Calculated properties

PBE0 predicts that Ba4SbSe8Y [Cmmm] has a computed min. direct gap of 1.018 eV.
HISS gives Ba2NiPdSb2 [P-6m2] a V/N of 29.2 Å^3/atom.
r2SCAN predicts that F6FeMo [R-3] (in the unit cell of CuMoF6) has a total magnetic moment per atom of 0.85 μB per atom.
DSH predicts that La2O4RbTl [P-6m2] (in the unit cell of CsRbLa2O4) has a computed energy gap of 3.62 eV.
vdW-DF2 gives ordered Hf0.25Zr0.25Ti0.5NbGe [Amm2] a mean density of states in a window of roughly ±0.4 eV centred on E_F of 0.576 states/eV per atom.
vdW-DF-cx gives AsS3Tl3 [R3m] (under biaxial strain of -0.8% in the (0001) plane) a computed energy gap of 0.66 eV.
HSE06 gives Ag7Cu [Fm-3m] (remark: doubtful: it includes the strain energy of another functional's geometry) a ΔE_f of 0.04 eV per atom.
rev-vdW-DF2 predicts that S2Sb [C2/m] ((001)-plane biaxial strain: +3%, cell clamped out of plane) has a computed min. direct gap of 0.957 eV.
HSE06 predicts that germanium diselenide [I-42d] (under 8 GPa pressure) has a V/N of 22.3 Å^3/atom.
PBEsol gives Ti4Pd4Cu4Ga2AlIn [I-42m] a mean density of states in a window of roughly ±0.4 eV centred on E_F of 0.483 states/eV per atom.
EAM (force field) predicts that AlCo3NiTa [R3m] has a Voigt–Reuss–Hill shear modulus of 61.05 GPa, an isotropic Young's modulus in the Voigt–Reuss–Hill (VRH) scheme of 162.6 GPa, a C11 of 249.6 GPa, a C12 of 120.8 GPa, a C13 of 112.2 GPa and a C33 of 256.5 GPa.
MACE-MPA-0 (machine-learned potential) gives Ti3V2C3N2 [I4/mmm] a bulk modulus K of 288 GPa.
r2SCAN predicts that Ir4Mn [R-3m] (remark: not the ground state) has a V/N of 14.2 Å^3/atom.
PBEsol predicts that B6Nb4V [Cmmm] has a mean density of states in a window of roughly ±0.4 eV centred on E_F of 0.333 states/eV per atom.
PBEsol predicts that NiPt [Pmmn] (+2% strain along the [001] axis, no transverse cell relaxation) (remark: doubtful) has a Fermi-surface average of v_F of 2.486 10⁵ m/s.
optB88-vdW gives Ag7Zn3 [C2/m] a mean density of states in a window of roughly ±0.2 eV centred on E_F of 0.246 states/eV per atom.
LDA predicts that MoNiRuW [Pmm2] (uniaxially strained by -1.6% along [010]) has a mean density of states in a window of roughly ±0.2 eV centred on E_F of 0.959 states/eV per atom and a Fermi-surface average of v_F of 3.352 10⁵ m/s.
PBEsol+DMFT predicts that ordered NbZrSe3.5Te0.5 [Pm] has a maximum PM-phase persistent d-shell moment of 0.253 Bohr magnetons, a highest instantaneous on-site magnetic moment of the d electrons of 1.726 Bohr magnetons and a mass enhancement m*/m of 1.117.
r2SCAN predicts that F8LuSrY [C2/c] has an energy difference ΔE with respect to the C2 ordered configuration of -0.394 meV/atom.
HISS predicts that As3MoPRe [Cm] has a mean density of states in a window of roughly ±0.2 eV centred on E_F of 0.366 states/eV per atom.
r2SCAN gives AlCu4Lu5 [P4/mmm] a bulk modulus K of 82 GPa.
r2SCAN gives Ir4Mg2Si4Sr [I-42m] (under 5 GPa pressure) a ΔV/V of -3.097 %.
PET-OMAD-S (machine-learned potential) gives Au4CaHg2 [I4/mmm] a ΔE_f of -0.30 eV per atom.
PBEsol+DMFT gives SrCo3 [R-3m] a maximum PM-phase persistent d-shell moment of 0.884 Bohr magnetons, a highest instantaneous on-site magnetic moment of the d electrons of 1.610 Bohr magnetons and a mass enhancement m*/m of 2.791.